- TaN in Fm-3m, randomly placed Al atoms on Ta sites, 12.0 per 100 lattice sites, or 24% of the Ta sites: PBEsol (remark: the perfect host distorts too) d_min(Al–Al) 2.82 Å, shortest Al–Ta distance 2.94 Å, shortest Al–N distance 1.90 Å, d_min(Ta–Ta) 2.73 Å, shortest Ta–N distance 2.08 Å, d_min(N–N) 2.60 Å
- amorphous TiAl, melt-quenched: PBEsol (remark: a learned potential made the glass) closest Al···Al contact 2.41 Å, shortest Al–Ti distance 2.51 Å, closest Ti···Ti contact 2.47 Å